First-principles data

* monoclinic K2RbSc3Se6 in Cm: DFT-r2SCAN average volume per atom 26.8 A^3/atom